Calculated properties

Meep, on r2SCAN with the gap of HSE06 predicts that CoSnF6 (space group #148) has a wire-grid extinction ratio at 365 nm of 0.0 dB and a wire-grid transmittance at 365 nm of 97 %.

r2SCAN+U predicts that PbCr2TeO8 (space group Cmmm) has a free path beyond which half of the heat is carried at 300 K by the Boltzmann equation in r2SCAN+U of 59.2 nm and a share of the heat-carrying phonons' scattering that is by four-phonon collisions at 300 K by the Boltzmann equation in r2SCAN+U of 5.0 %.